Simulation summary

cubic GaN, +2% (110) biaxial strain by WC -> calculated band-gap energy 1.3 eV; vs experiment: unstrained GaN (cubic, F-43m): band gap = 3.23 eV (300 K)
RbCdIrBr4Cl2 in C2 by HSE06 -> calculated band-gap energy 3.4 eV
BaO in F-43m by r²SCAN-L -> calculated band-gap energy 2.4 eV; vs experiment: BaO (rocksalt, Fm-3m): band gap = 4.0 eV
Rb2NaAgTiSe4 in C222, under an applied pressure of 8 GPa by HSE06 -> calculated band-gap energy 1.9 eV
MoN2 in P-6m2, +1.5% (0001) biaxial strain by M11 -> calculated band-gap energy 4.9 eV
VNbW2C2 in Pm, lattice fixed to that of TaNbW2C2 by HSE06 -> calculated band-gap energy 0.0 eV
Ti4InC2As in P-6m2 by HSE12s -> calculated band-gap energy 0.0 eV
SrBeSbH in P3m1, uniaxial strain ε = +1.5% along [0001] by DD-PBE0 -> calculated band-gap energy 2.0 eV
WVRu6 in P-6m2 by PBEsol -> calculated band-gap energy 0.0 eV
BaZnO2 in R-3m by LDA+U -> calculated band-gap energy 2.3 eV
Ba2SrWO6 in I4/m by PBEsol -> calculated band-gap energy 2.9 eV
SbH in Ama2 by HSE06+D3(BJ) -> calculated band-gap energy 0.0 eV
LuTlS2 in R-3m by HSE06 -> calculated band-gap energy 1.8 eV
ZrPdIn5 in P4/mmm by HSE03 -> calculated band-gap energy 0.0 eV
BeCd2O3 in Imm2, -2.4% (001) biaxial strain by HSE06 -> calculated band-gap energy 1.9 eV
Ni4Bi3PTe4 in P3m1 by revTPSS -> calculated band-gap energy 0.0 eV
CsNaMoCl6 in P312, -1.2% (0001) biaxial strain by PBEsol+DMFT -> calculated band-gap energy 0.0 eV
Sr2BrClI2 in Cm by HSE06 -> calculated band-gap energy 5.1 eV
TiZrSeTe3 in P3m1, lattice fixed to that of TiMoSeTe3 by HSE06 -> calculated band-gap energy 0.0 eV
K4CdP2 in R-3m, on the lattice of K4CdAs2 by WC -> calculated band-gap energy 0.8 eV
SbSe in P-3m1, lattice fixed to that of SbS by LDA -> calculated band-gap energy 0.0 eV
LiFeF4 in Cmmm by r²SCANh -> calculated band-gap energy 3.7 eV
MgNbVO2F8 in Cm by DD-RSH-CAM -> calculated band-gap energy 8.5 eV
Zn2SnSiN4 in I-4 by r²SCAN+D3(BJ) -> calculated band-gap energy 1.9 eV